Simulation summary

crystal & symmetry & system & theory & calculated smallest direct gap [eV] \\
\hline
In6Ga2Se5S3 & Pm & -2.4% (001) biaxial strain & HSE06@PBE & 1.729 \\